DFT results

1. TiNbVSn (F-43m), neutral Nb-on-Ti antisite, 32-atom cell: r²SCAN (remark: doubtful: the moment doesn't fit the electron count, so bands are partly filled on this k-mesh) calculated highest occupied to lowest unoccupied eigenvalue gap 0.000 eV
2. Mg25Mn2Se27 (I-4m2), middle pair: PBEsol+DMFT largest local d moment surviving at long times in the paramagnet 4.836 μ_B, largest instantaneous d-shell moment m_inst 4.853 μ_B
3. Cu₅In (P6̄2m), (101̄0) facet, film thickness 4.0 Å: r²SCAN DOS within ~0.2 eV of EF 0.352 states/eV per atom
4. C₆GeSi₆Sn (Cm), neutral carbon antisite on the silicon site (site 1 of 6), 28-atom supercell, elemental reference states: r2SCAN+SOC (remark: doubtful: it includes the strain energy of another functional's geometry) E_form 4.91 eV
5. chalcopyrite magnesium silicon arsenide (I4̄2d), palladium replacing silicon, substituted fraction x = 1/16: PBEsol+DMFT largest local d moment surviving at long times in the paramagnet 0.109 μ_B, largest instantaneous d-shell moment m_inst 0.738 μ_B
6. Fe₄Mo (I4/m), (110) facet, film thickness 4.5 Å: PBEsol+SOC (remark: doubtful) DOS within ~0.2 eV of EF 1.180 states/eV per atom, largest on-site spin moment 2.532 μ_B, largest single-atom μ_orb (magnitude) 0.081 μ_B
7. AsCoO₆Sr (P312), neutral cobalt interstitial, 27-atom supercell, elemental reference states: HSE06 E_form -6.59 eV
8. SiGe (P-4m2), C substituting for Ge (next to 2 Ge and 2 Si), 1 in 32: AM05 (remark: doubtful: it includes the strain energy of another functional's geometry) ΔE_sub 1.72 eV